Computed values

Calculations on TaReTe4 in Amm2 with TASK yield a D(E) averaged from about 0.4 eV below to about 0.4 eV above EF of 0.600 states/eV per atom. With SCAN+rVV10, we obtain for monoclinic MgAg2TeSe4 in P2/m, No. 10 a D(E) averaged from about 0.4 eV below to about 0.4 eV above EF of 0.271 states/eV per atom. Calculations on Ni5Si in Pmmn (spins ferromagnetic) with AM05 yield a D(E) averaged from about 0.4 eV below to about 0.4 eV above EF of 1.259 states/eV per atom and a maximum local spin moment of 0.000 μB. Calculations on tetragonal Sc2Cu11AuIn2 in I4/mmm, No. 139 with DFT (PBEsol) yield a D(E) averaged from about 0.4 eV below to about 0.4 eV above EF of 0.415 states/eV per atom.